Computed values

SiO2 on (111) silicon, Si atom (bonded to 3 O at 1.61 to 1.63 Å and 1 Si at 2.48 Å; 1.2 Å from the defect's centre; 2.1 Å into the amorphous SiO2 from the interface) at an O vacancy (charge 0; 1.0 Å into the amorphous SiO2 from the interface) in a stack; PBEsol ΔSCF on HSE06 geometries (remark: atoms' shifts narrowly missed their lab check; one small model of the interface; the frozen core made Si's shifts 12% too large in test molecules; includes this model's interface dipole); Si 2p binding energy minus its mean over interior atoms of the silicon without the defect 2.63 eV; initial-state term of the Si 2p XPS chemical shift, measured from the mean peak position within the Si layer of the defect-free model 1.42 eV; final-state contribution to the Si 2p core-level shift relative to the mean line inside defect-free Si 1.21 eV
4H-silicon carbide, Be-on-C substitution (Be_C), 4H polytype, charge +2, on the C site with 4 Si at 1.89 Å, atom: Si with 3 C at 1.86 to 2.10 Å and 1 Be at 2.44 Å, 1.8 Å from the defect; PBEsol ΔSCF on r2SCAN geometries (remark: such values missed their lab check; the frozen core may make Si's shifts 10 to 20% too large); Si 2p binding energy shift with respect to the corresponding site in the pristine bulk 0.62 eV; Si 2p binding energy minus its site-averaged value in the defect-free lattice 0.64 eV
SiO2/4H-SiC structure with polar interfaces, Si atom (bonded to 1 O at 1.66 Å and 2 C at 1.88 Å; 1.8 Å from the defect's centre; 0.9 Å into the 4H-SiC from the interface at the Si face (0001) of 4H-SiC) at a C vacancy (charge 0; 1.3 Å into the 4H-SiC from the interface at the Si face (0001) of 4H-SiC) in a stack; PBEsol ΔSCF on HSE06 geometries (remark: atoms' shifts narrowly missed their lab check; one small model of the interface; atoms move off their sites; the frozen core made Si's shifts 12% too large in test molecules); Si 2p XPS peak shift toward higher binding energy relative to the mean line inside defect-free 4H-SiC 0.36 eV; ΔE_init(Si 2p) relative to the mean binding energy inside defect-free 4H-SiC 0.52 eV; screening term in ΔEB(Si 2p), with the mean line inside the defect-free 4H-SiC taken as zero -0.16 eV
HfO2/SiO2 on (001) Si0.5Ge0.5 coherently strained to silicon, Si atom (bonded to 4 Si at 2.35 to 2.37 Å; 2.8 Å from the defect's centre; 7.4 Å into the Si0.5Ge0.5 from the Si0.5Ge0.5/SiO2 interface at the channel's upper face) at interstitial H (charge -1; 7.2 Å into the Si0.5Ge0.5 from the Si0.5Ge0.5/SiO2 interface at the channel's upper face) in a stack; HSE06 ΔSCF (remark: atoms' shifts narrowly missed their lab check; one small model of the interface; the alloy is an ordered stand-in; the frozen core made Si's shifts 12% too large in test molecules); Si 2p binding energy minus its average over interior sites of the Si0.5Ge0.5 without the defect -0.29 eV
Si3N4 on the polar faces of GaN, Si atom (bonded to 3 N at 1.76 to 1.85 Å and 1 Si at 2.58 Å; 1.7 Å from the defect's centre; 4.5 Å into the amorphous Si3N4 from the interface at the Ga face (0001) of GaN) at an N vacancy (charge -1; 3.4 Å into the amorphous Si3N4 from the interface at the Ga face (0001) of GaN) in a stack; r2SCAN ΔSCF on HSE06 geometries (remark: atoms' shifts narrowly missed their lab check; one small model of the interface; the frozen core made Si's shifts 12% too large in test molecules); core-level shift (CLS) of Si 2p from its mean binding energy inside the pristine (defect-free) amorphous Si3N4 -1.91 eV
SiO2/GaN(1-100) stack, Si atom (bonded to 2 O at 1.60 to 1.61 Å, 1 N at 1.84 Å and 1 Si at 2.48 Å; 1.5 Å from the defect's centre; 0.9 Å into the amorphous SiO2 from the interface) at an O vacancy (charge 0; 1.4 Å into the amorphous SiO2 from the interface) in a stack; PBEsol ΔSCF on HSE06 geometries (remark: atoms' shifts narrowly missed their lab check; one small model of the interface; the frozen core made Si's shifts 12% too large in test molecules); EB(Si 2p, with defect) − EB(Si 2p, same atom without defect) -0.58 eV; Si 2p chemical shift due to initial-state effects, relative to the same atom in the defect-free system -0.09 eV; final-state contribution to the Si 2p core-level shift relative to the same atom without the defect -0.49 eV
HfO2/SiO2 on Si(001), Si atom (bonded to 4 O at 1.60 to 1.63 Å; 3.9 Å from the defect's centre; 1.7 Å into the amorphous SiO2 from the SiO2/HfO2 interface nearest the channel's upper face) at interstitial O (charge 0; 1.1 Å into the amorphous SiO2 from the Si/SiO2 interface at the channel's upper face) in a stack; HSE06 ΔSCF (remark: atoms' shifts narrowly missed their lab check; one small model of the interface; atoms move off their sites; the frozen core made Si's shifts 12% too large in test molecules); EB(Si 2p, with defect) − EB(Si 2p, same atom without defect) -0.05 eV
Ru(0001)/amorphous SiO2/Ru(0001) with an excess of 1.1 O atoms nm⁻², Si atom (bonded to 3 O at 1.65 to 1.67 Å and 1 N at 1.65 Å; bonded to the added N; 5.4 Å into the amorphous SiO2 from the electrode's outer plane) at N on O's site (4.4 Å into the amorphous SiO2 from the electrode's outer plane) in a stack; LAK ΔSCF on r2SCAN geometries (remark: atoms' shifts narrowly missed their lab check; one small model of the interface; the frozen core made Si's shifts 12% too large in test molecules); EB(Si 2p, with defect) − EB(Si 2p, same atom without defect) -2.77 eV
SiO2-covered Si3N4, Si atom (bonded to 3 N at 1.75 to 1.79 Å and 1 Si at 2.43 Å; 1.5 Å from the defect's centre; 0.5 Å into the amorphous Si3N4 from the interface) at an O vacancy (charge 0; 0.3 Å into the amorphous Si3N4 from the interface) in a stack; r2SCAN ΔSCF on HSE06 geometries (remark: atoms' shifts narrowly missed their lab check; one small model of the interface; the frozen core made Si's shifts 12% too large in test molecules); EB(Si 2p, with defect) − EB(Si 2p, same atom without defect) -0.63 eV
Hf0.5Zr0.5O2/SiO2 on Si(001), Si atom (bonded to 1 H at 1.60 Å and 3 Si at 2.33 to 2.35 Å; bonded to the added H; 7.0 Å into the Si from the Si/SiO2 interface at the channel's lower face) at interstitial H (charge +1; 7.8 Å into the Si from the Si/SiO2 interface at the channel's lower face) in a stack; HSE06 ΔSCF (remark: atoms' shifts narrowly missed their lab check; one small model of the interface; the frozen core made Si's shifts 12% too large in test molecules); EB(Si 2p, with defect) − EB(Si 2p, same atom without defect) 1.05 eV
α-aluminum oxide in R-3c, no. 167, defect pair of a C-on-Al substitution and a Si-on-Al substitution (C_Al–Si_Al), charge 0, atom: Si with 6 O at 1.76 to 1.87 Å, part of the defect; PBEsol ΔSCF on r2SCAN geometries (remark: such values missed their lab check; the frozen core may make Si's shifts 10 to 20% too large); Si 2p BE shift referenced to the silicon-on-aluminum defect with charge +1 -0.91 eV
c-boron nitride, defect pair of an O-on-N substitution and a Si-on-B substitution (O_N–Si_B), charge 0, atom: Si with 1 O at 1.68 Å, 3 N at 1.73 to 1.91 Å and 1 B at 2.05 Å, part of the defect; HSE06 ΔSCF on r2SCAN geometries (remark: such values missed their lab check; the frozen core may make Si's shifts 10 to 20% too large); Si 2p BE shift referenced to the silicon-on-boron defect with charge +1 -1.74 eV
Si4O5N2 on Si(001), Si atom (bonded to 1 O at 1.65 Å, 2 N at 1.75 to 1.80 Å and 1 Si at 2.48 Å; 1.4 Å from the defect's centre; 3.8 Å into the amorphous Si4O5N2 from the interface) at an O vacancy (charge 0; 4.2 Å into the amorphous Si4O5N2 from the interface) in a stack; PBEsol ΔSCF on HSE06 geometries (remark: atoms' shifts narrowly missed their lab check; one small model of the interface; the frozen core made Si's shifts 12% too large in test molecules); EB(Si 2p, with defect) − EB(Si 2p, same atom without defect) -0.35 eV; Si 2p chemical shift due to initial-state effects, relative to the same atom in the defect-free system 0.07 eV; final-state contribution to the Si 2p core-level shift relative to the same atom without the defect -0.42 eV
Si0.75Ge0.25(001)/SiO2 heterostructure with the Si0.75Ge0.25 epitaxially strained to Si, Si atom (bonded to 4 Si at 2.37 to 2.61 Å; 2.1 Å from the defect's centre; 6.6 Å into the Si0.75Ge0.25 from the interface) at a Ge vacancy (charge -2; 7.7 Å into the Si0.75Ge0.25 from the interface) in a stack; HSE06 ΔSCF (remark: atoms' shifts narrowly missed their lab check; one small model of the interface; the alloy is an ordered stand-in; the frozen core made Si's shifts 12% too large in test molecules); Si 2p binding energy minus its average over interior sites of the Si0.75Ge0.25 without the defect -0.94 eV
cubic diamond (carbon), defect pair of substitutional Mg and substitutional Si (Mg_C–Si_C), charge 0, atom: Si with 6 C at 1.82 to 2.27 Å and 1 Mg at 2.20 Å, part of the defect; HSE06 ΔSCF on r2SCAN geometries (remark: such values missed their lab check; one k-point can split like atoms by about 0.3 eV; the frozen core may make Si's shifts 10 to 20% too large); Si 2p BE shift referenced to the silicon-on-carbon defect with charge 0 0.52 eV
monoclinic gallium(III) oxide, defect pair of a Li-on-Ga substitution and a Si-on-Ga substitution (Li_Ga–Si_Ga), charge -1, on the Ga site with 4 O at 1.84 to 1.87 Å and the Ga site with 6 O at 1.94 to 2.07 Å, atom: Si with 4 O at 1.61 to 1.68 Å, part of the defect; r2SCAN ΔSCF (remark: such values missed their lab check; the frozen core may make Si's shifts 10 to 20% too large); Si 2p BE shift referenced to the silicon-on-gallium defect with charge +1 -0.83 eV; Si 2p initial-state CLS vs. Si_Ga (q = +1) -0.85 eV; final-state contribution to the Si 2p core-level shift relative to Si on the Ga site in charge state +1 0.02 eV